## Sr-Mg-Ag compound Sr2MgAg2 in C2/c, #15
r²SCAN results
volume: 29.4 Å³ per atom

## Gd-Mg-Co compound Gd2MgCo2 in Cmmm, #65
r²SCAN results
largest atomic moment: 7.29 μB
magnetisation: 1.36 T
size of the spin polarisation at Fermi level: 32 %
lead of parallel spins over the best other order: -92 meV per magnetic atom